compound & symmetry & method & cell volume per atom [Å³ per atom] \\
\hline
Pt8Bi & #12 & PET-OMat-S (machine-learned potential) & 16.6 \\